With DFT (r2SCAN), we obtain for Pd₅Se₈Te (space group Cm, #8) an electric field gradient (EFG) Vzz at tellurium nuclei of 27.2 ×10²¹ V/m² and a Te quadrupolar asymmetry parameter ηQ of 0.09.

Calculations on MgSc₄Zn₅ (space group P4/mmm, #123) with DFT (r2SCAN) yield a n(Sc 3d) per atom summed over filled states of 2.2, an EF-referenced center of mass of the occupied Sc 3d partial DOS of -1.63 eV, a n(Zn 3d) per atom summed over filled states of 9.9 and an EF-referenced center of mass of the occupied Zn 3d partial DOS of -7.36 eV.